Computed values

Formula; Space group; Case; Theory; Result
GeSb2SeTe3; Imm2; at 3 GPa; DFT (r2SCAN); volume per atom 29.2 Å³/atom
B1 LuS; -; -; DFT (PBE); stiffness matrix element C44 19.64 GPa